First-principles data

compound	symmetry	theory	E_f [eV/atom]
LuPt2Si2	Fmmm	r2SCAN	-1.03
Na5Hg3	Pbam	PBE	-0.21